Crystal  Space group  Functional  net magnetization [μ_B/atom]  lab value
NbBr2Cl3  P6_3/mmc  optB86b-vdW  0.00  -
CoAuCl3  R-3c  DFT (r2SCAN)  0.00  -
cubic perovskite thallium manganese trichloride  -  DFT-PBE  0.00  -
CaSrBr4  P2/m  optB86b-vdW  0.00  -
Tl3Ta3O12B2  P-62m  DFT (r2SCAN)  0.00  -
LuN (lutetium mononitride)  Fm-3m  DFT (r2SCAN)  0.00  -
PaLaBa2O6  P2_1/c  DFT (r2SCAN)  0.00  -
KCrF3 (potassium trifluorochromate(II))  I4/mcm  DFT (r2SCAN)  0.00  -
ThBa2O4  Pbam  DFT (r2SCAN)  0.00  -
PtSnTe  Pca21  DFT-PBE  0.00  -
Al2Pt4Sc3  P-62m  DFT (r2SCAN)  0.00  -
vaterite lutetium orthoborate  C2/c  DFT (r2SCAN)  0.00  -
CuLiS  Cmcm  DFT (r2SCAN)  0.00  -
Eu3SiO5  P6_3mc  DFT (r2SCAN)  2.33  Eu3SiO5 (P4/ncc): saturation moment per atom 2.23 μB (0 K)
BaSrCo2O5  Pmmm  r²SCANh  0.00  -
alpha-trilithium nitride  -  hybrid DFT (HSE06)  0.00  -